compound	symmetry	functional	remark	energy above the convex hull [meV per atom]	density [g/cm3]
Tb(SO4)(OH)	P21/c, #14	r²SCAN	4f levels left out	0.0	5.08